DFT results

| compound | symmetry | case | functional | remark | result |
|---|---|---|---|---|---|
| TiAlN2 | I41/amd | interstitial Br, most stable site, Br takes a site of N and pushes that atom out, Br next to 3 Al and 3 Ti and 8 N, host N displaced off the lattice sites, Br taken from HBr with release of H2 | DFT-r2SCAN | not checked against measurements; the small cell strains the interstitial, raising its energy | solution energy without ZPE correction 10.55 eV; zero-point-corrected energy of solution ΔE_sol 10.57 eV |
| Pd2Si | P-62m | interstitial He, most stable site, He next to 9 Pd and 2 Si, host Si displaced off the lattice sites, He taken from He gas | RPBE on rescaled r2SCAN geometries | not checked against measurements | solution energy without ZPE correction 2.26 eV; energy of dissolution (r2SCAN ZPVE included) 2.34 eV |
| tantalum nitride Ta4N3 | No. 139 | F bound to the N vacancy, the lowest of the inequivalent N sites, F next to 5 Ta and 4 N, including the vacancy's formation, F taken from F2 gas, removed N referred to the pure element | DFT-r2SCAN | not checked against measurements | solution energy without ZPE correction 0.83 eV; zero-point-corrected energy of solution ΔE_sol 0.86 eV |
| MoP | P-6m2 | Bi on P's site, rich limits set by the pure elements or spontaneous vacancies, ignoring other compounds | RPBE on r2SCAN geometries | not checked against measurements | solution energy of Bi under Mo-rich conditions, relative to bulk Bi 3.29 eV; solution energy of Bi under P-rich conditions, relative to bulk Bi 4.55 eV |